First-principles data

[HSE06-D3(BJ)//r2SCAN+rVV10 with a ωB97M-V cluster correction] (110)-oriented germanium in which every top surface atom carries one H atom, etch step (*Ge)(*GeH)2GeH + H2O(g) → (*Ge)(*GeH)2Ge(OH) + H2(g) (H2O replacing H), 1.36 nm² supercell (remark: not checked against measurements): reactant adsorption energy (negative if bound) = -0.12 eV, energy of reaction for infinitely separated reactants and products = 0.03 eV, ΔE_rxn from isolated reactants to adsorbed products (before desorption) = -0.02 eV, desorption energy E_des of the volatile product = 0.06 eV
[optB88-vdW//r2SCAN+rVV10] W (110), bare, reaction HfCp(NMe2)3 → Hf(C5H5)(NMe2)2* + NMe2* (HfCp(NMe2)3 = (cyclopentadienyl)tris(dimethylamido)hafnium) at a full inhibitor layer of isopropanol (bound by iPrOH → C3H7O* + ½ H2; 4.0 per nm²), 1.48 nm² surface unit cell (remark: not checked against measurements; a product has no bond to the surface, and might desorb): energy of the adsorbed products relative to the separated reactants = 1.03 eV
[r2SCAN on HSE06 geometries] β-Si3N4 (P63/m), interstitial tantalum atom, charge +3, spin 1, about S6 symmetry, nucleus: Si with 4 N at 1.69 to 1.78 Å, 2.86 Å from the atom with the most spin, mean of 6 alike (remark: the isotropic part lacks core polarization): ²⁹Si isotropic hyperfine coupling constant = -3.76 MHz, axial spin-dipolar term b of the ²⁹Si A-tensor (A∥ = a_iso + 2b) = -0.42 MHz
[r2SCAN+rVV10//rev-vdW-DF2] dissociation of adsorbed CH3CH2CH2 into adsorbed CH3CH2CH and H on the Co/Si-terminated CoSi(100) surface (remark: not checked against measurements; the slab's lower magnetic state isn't used): reaction energy at infinite separation of the adsorbed species = 0.38 eV